DFT results

[HSEsol] SrRuTeO6 in #149, uniaxial strain ε = -1.6% along [0001]: magnetic moment = 0.2 μB per atom
[mBJ] Ba2LaTaO6 in #87: calculated E_g (direct) = 5.000 eV
[PET-OMat-S (machine-learned potential)] TaWCoRu5 in Immm: transverse wave speed c_T in a polycrystalline solid = 3.160 km/s, Debye temperature derived from elastic moduli = 433.4 K
[HSE06 hybrid DFT] AcAg2BS4 in #23 (remark: doubtful; without LO-TO splitting): maximum zone-center phonon frequency (no LO-TO splitting) = 648 cm-1